tantalum nitride [#225], brittle cleavage parallel to the (100) crystallographic plane, cleavage across an interplanar gap of 2.20 Å, exposing Ta and N atoms on each side; r²SCAN (remark: in r2SCAN the structure is unstable, or nearly so, even before it's strained); areal density of broken bonds 20.7 per nm²; longitudinal elastic constant normal to the plane 771 GPa